Formula  Space group  System  Method  Ionisation energy [eV]  measured
Bi2Te3  No. 166  2D sheet, 1 layer  LDA  5.5  Bi2Te3 (R-3m): ionisation energy 5.3 eV (photoemission threshold)
wurtzite GaAs  P63mc  (10-10) surface, 3.4 Å film  LDA  5.5  GaAs (F-43m): ionisation energy 5.4 eV